Calculated properties

- Fe2As (space group P4/nmm, No. 129), iron-site copper (CuFe) (12-fold site), substitution level 1/16: SevenNet-l3i5 (machine-learned potential) energy of substitution 0.54 eV